DFT results

At the optB88-vdW//rev-vdW-DF2 level, CH₂* → CH* + H* on Ru(101̄5) (remark: the same calculation in rev-vdW-DF2 missed its lab check) shows an activation energy from the adsorbed reactant of 0.30 eV. At the rev-vdW-DF2 level, the splitting of adsorbed SiH into hydrogen and silicon adatoms on the NiSi(111) face with a mixed nickel and silicon termination (remark: this method missed its lab check) shows an activation energy from the adsorbed reactant of 0.56 eV. At the optB88-vdW//rev-vdW-DF2 level, the reaction Mo((CH3)3CN)(N(CH3)2)2* → Mo(N(CH3)2)2* + (CH3)3CN* on Si-terminated hexagonal MoSi2(10-11) (remark: the same calculation in rev-vdW-DF2 missed its lab check; the saddle has no imaginary mode on a rigid slab) shows an activation energy from the adsorbed reactant of 0.39 eV. According to optB88-vdW//rev-vdW-DF2, the reaction Ir(chd)* → Ir(cyclo[CH2CHCHCHCHCH])* + H* on Ir(111) (chd: 1,3-cyclohexadiene) (remark: the same calculation in rev-vdW-DF2 missed its lab check) has an activation energy from the adsorbed reactant of 0.58 eV.